Compound & System & Functional & Remark & Result \\
\hline
H interstitial defect in amorphous InGaZnO4, cooling rate = 270 K/ps & site-averaged value & DFT-HSE06 & a learned potential made the glass; not checked against measurements & lowest one-hop O–O proton transfer barrier, q = +1 0.69 eV \\
splitting of a free SiF2ClI molecule into neutral SiFClI and F fragments & - & PBE0-D3(BJ)//ωB97X-D3(BJ) & not checked against measurements & dissociation energy at 0 K 6.32 eV \\
amorphous phase of In-Ga-Zn-O with 1:3:6 cation stoichiometry & O atom (bonded to 1 In and 3 Zn; 3.42 Å from the defect) at an O vacancy (charge +2; the missing O was bonded to 1 Ga and 3 Zn; nearest metals Ga at 2.1 Å, Zn at 2.4 Å, Zn at 2.4 Å, Zn at 2.6 Å and Zn at 2.9 Å) & DFT-r2SCAN & not checked against measurements; a learned potential made the glass; includes a lasting rearrangement of the glass; without the cell's charged background, about 0.2 eV higher per unit of positive charge; with the core hole its sign may differ & O 1s BE shift (initial state only) vs. mean O BE of the defect-free film 0.32 eV; O 1s binding energy shift in the initial-state approximation, relative to the same atom without the defect 1.00 eV \\
gas-phase dissociative ionization e⁻ + SbH2(OiPr) → SbH2 + OiPr⁺ (rearranged) + 2 e⁻ & - & B2GP-PLYP-D3(BJ)//ωB97X-D3(BJ) & not checked against measurements & thermochemical threshold E_th(0 K) 8.41 eV \\